Simulation summary

At the transition-state theory on r²SCAN+rVV10 level, the reaction [S]* + HfCl4 → Cl* + [S]HfCl3* at a full inhibitor layer of benzenethiol (bound by PhSH → C6H5* + S* + ½ H2; 1.9 per nm²) on clean ruthenium (0001) surface (1.57 nm² slab cell, gas phase at 10 Pa) (remark: not checked against measurements; an unconfirmed saddle; the product can fall back, so it assumes a further step that takes 1 s; the separated products may be too high; with estimated vibrations) shows a base-10 logarithm of the per-site net rate in s⁻¹ at 150 °C, assuming no competing reactions of -11.2, a base-10 logarithm of the per-site net rate in s⁻¹ at 250 °C, assuming no competing reactions of -11.6 and a base-10 logarithm of the per-site net rate in s⁻¹ at 350 °C, assuming no competing reactions of -11.8.
According to transition-state theory on ωB97M-V//r²SCAN+rVV10, the reaction O-H* + HfCp(OMe)3 → O-Hf(OMe)3* + CpH (HfCp(OMe)3 = (cyclopentadienyl)trimethoxohafnium) on amorphous Al2O3 with 7.2 OH/nm² (1.11 nm² slab cell, gas phase at 10 Pa) (remark: r2SCAN+rVV10 missed its lab check on sticking probabilities; a higher saddle may lie on the way; a lower path may exist; crowded by its periodic images; one patch of a glass that a learned potential made; other bonds change too; the slab has a lower form; with estimated vibrations) has a base-10 logarithm of the per-site net rate in s⁻¹ at 150 °C, assuming no competing reactions of -1.7, a base-10 logarithm of the per-site net rate in s⁻¹ at 250 °C, assuming no competing reactions of 1.0, a base-10 logarithm of the per-site net rate in s⁻¹ at 350 °C, assuming no competing reactions of 0.4 and a base-10 logarithm of the per-site net rate in s⁻¹ at 450 °C, assuming no competing reactions of -0.4.
At the transition-state theory on ωB97M-V//r²SCAN+rVV10 level, the reaction [C2H5S]* + HfCl4 → Cl* + [C2H5S]HfCl3 at a full inhibitor layer of ethanethiol (bound by EtSH + OH* → C2H5S* + H2O; 3.3 per nm²), less one molecule per cell, on amorphous HfO2 with 6.7 OH per nm² (1.19 nm² cell, gas at 10 Pa) (remark: not checked against measurements; from a constrained structure, not a true saddle; in the adsorbed product the ligand only bridges to the surface; one patch of a glass that a learned potential made; the true top may be higher; with estimated vibrations) shows a base-10 logarithm of the per-site net rate in s⁻¹ at 150 °C, assuming no competing reactions of -7.9, a base-10 logarithm of the per-site net rate in s⁻¹ at 250 °C, assuming no competing reactions of -3.1 and a base-10 logarithm of the per-site net rate in s⁻¹ at 350 °C, assuming no competing reactions of 0.6.
According to transition-state theory on ωB97M-V//r²SCAN+rVV10, the reaction O-[C2H6ClSi]* + Hf(NMe2)4 → O-Hf(NMe2)3* + [C2H6ClSi]NMe2 (Hf(NMe2)4 = tetrakis(dimethylamido)hafnium) at a full inhibitor layer of dichlorodimethylsilane (bound by SiMe2Cl2 + H* → SiC2H6Cl* + HCl; 2.8 per nm²), less one molecule per cell, on amorphous SiO2 with 4.1 OH/nm² (1.45 nm² slab cell, gas phase at 10 Pa) (remark: not checked against measurements; from a constrained structure, not a true saddle; one patch of a glass that a learned potential made; the slab has a lower form; the true top may be higher; with estimated vibrations) has a base-10 logarithm of the per-site net rate in s⁻¹ at 150 °C, assuming no competing reactions of -3.8, a base-10 logarithm of the per-site net rate in s⁻¹ at 250 °C, assuming no competing reactions of -4.1 and a base-10 logarithm of the per-site net rate in s⁻¹ at 350 °C, assuming no competing reactions of -4.3.
At the transition-state theory on ωB97M-V//r²SCAN+rVV10 level, the reaction N-H* + hexyne → N-(hexyne·H)* (hexyne = 3-hexyne) on β-Si3N4(0001) with 6.0 OH/nm² and 6.0 NH/nm² (1.50 nm² slab cell, gas phase at 10 Pa) (remark: r2SCAN+rVV10 missed its lab check on sticking probabilities; a higher saddle may lie on the way; an unconfirmed saddle; the slab has a lower form; with estimated vibrations) shows a base-10 logarithm of the per-site net rate in s⁻¹ at 150 °C, assuming no competing reactions of -39.6, a base-10 logarithm of the per-site net rate in s⁻¹ at 250 °C, assuming no competing reactions of -32.1, a base-10 logarithm of the per-site net rate in s⁻¹ at 350 °C, assuming no competing reactions of -26.9 and a base-10 logarithm of the per-site net rate in s⁻¹ at 450 °C, assuming no competing reactions of -23.2.
At the transition-state theory on rev-vdW-DF2//r²SCAN+rVV10 level, the reaction Hf(NMe2)4 → Hf(NMe2)3* + NMe2* (Hf(NMe2)4 = tetrakis(dimethylamido)hafnium) at a full inhibitor layer of 3-hexyne (bound by hexyne → C6H9* + ½ H2; 3.3 per nm²) on bare Mo(110) (1.54 nm² cell, gas at 10 Pa) (remark: not checked against measurements; a structure isn't fully relaxed; from a constrained structure, not a true saddle; the final products' energy is unknown; with estimated vibrations) shows a base-10 logarithm of the per-site net rate in s⁻¹ at 150 °C, assuming no competing reactions of -40.9, a base-10 logarithm of the per-site net rate in s⁻¹ at 250 °C, assuming no competing reactions of -34.2 and a base-10 logarithm of the per-site net rate in s⁻¹ at 350 °C, assuming no competing reactions of -29.7.
According to transition-state theory on optB88-vdW//r²SCAN+rVV10, the reaction MoCl5 → MoCl4* + Cl* at a full inhibitor layer of bis(dimethylamino)dimethylsilane (bound by SiMe2(NMe2)2 + 2 H* → SiC4H13N* + C2H7N; 2.0 per nm²) on amorphous WO3 with 4.1 OH per nm² (a model of tungsten's native oxide) (1.46 nm² cell, gas at 10 Pa) (remark: not checked against measurements; a product has no bond to the surface, and might desorb; from a constrained structure, not a true saddle; one patch of a glass that a learned potential made; other bonds change too; the product can fall back, so it assumes a further step that takes 1 s; the reference layer relaxed to a lower form; with estimated vibrations) has a base-10 logarithm of the per-site net rate in s⁻¹ at 250 °C, assuming no competing reactions of -2.6, a base-10 logarithm of the per-site net rate in s⁻¹ at 400 °C, assuming no competing reactions of -5.0 and a base-10 logarithm of the per-site net rate in s⁻¹ at 550 °C, assuming no competing reactions of -6.5.
At the transition-state theory on rev-vdW-DF2//r²SCAN+rVV10 level, the reaction HfI4 → HfI3* + I* at a full inhibitor layer of (dimethylamino)trimethylsilane (bound by SiMe3(NMe2) → SiC5H14N* + ½ H2; 2.0 per nm²) on clean tungsten (110) surface (1.48 nm² slab cell, gas phase at 10 Pa) (remark: not checked against measurements; from a constrained structure, not a true saddle; the inhibitors move aside, over an unknown barrier; the rate leaves out the wait in a deeper state, so may be far too fast; the top may be a constrained point on the way into the layer; with estimated vibrations) shows a base-10 logarithm of the per-site net rate in s⁻¹ at 150 °C, assuming no competing reactions of 0.6, a base-10 logarithm of the per-site net rate in s⁻¹ at 250 °C, assuming no competing reactions of -0.2 and a base-10 logarithm of the per-site net rate in s⁻¹ at 350 °C, assuming no competing reactions of -2.3.